{"compound": "NiLaGeN(100) surface", "space_group": "#129", "system": "7.6 Å film", "method": "optB88-vdW", "density of states within about 0.2 eV of the Fermi level [states/eV per atom]": 0.528}
{"compound": "BiScSe(110) surface", "space_group": "#129", "system": "5.4 Å film", "method": "hybrid DFT (HSE06)", "work function [eV]": 3.28}
{"compound": "ordered Cs1.5Rb0.5CuAs", "space_group": "#6", "method": "hybrid DFT (HSE06)", "computed widest gap near the Fermi level [eV]": 1.607, "computed gap between filled and empty levels [eV]": 1.607}
{"compound": "Sn2Ca", "space_group": "#166", "system": "In substitutional on Sn (6-fold site), 6.25% In", "method": "hybrid DFT (HSE06)", "density of states within about 0.4 eV of the Fermi level [states/eV per atom]": 0.101}
{"compound": "PtZrSSe3", "space_group": "#6", "system": "atomically thin sheet, 3 layers", "method": "HSE06+D3", "remark": "doubtful", "mean electron mass [m_e]": 0.51}
{"compound": "W3MoSe7Te", "space_group": "Pm", "system": "S substituting for Se (site 5 of 7), 1 in 28", "method": "HSE06+D3(BJ)", "computed widest gap near the Fermi level [eV]": 1.100, "computed gap between filled and empty levels [eV]": 1.100}
{"compound": "TaIrGe", "space_group": "Pnma", "method": "PET-OMat-S (machine-learned potential)", "elastic Debye temperature [K]": 290.4}
{"compound": "Cu2MnRb2Te4", "space_group": "#12", "method": "hybrid DFT (HSE06)", "largest spin moment on one atom [μB]": 4.341}